Calculated properties

compound & symmetry & theory & formation enthalpy [eV atom⁻¹] \\
\hline
Cs$_{2}$FeO$_{5}$P & P2$_{1}$/m & r2SCAN+U & -2.27 \\
Sn$_{2}$Ni$_{2}$La & P2$_{1}$/m & PBE & -0.56 \\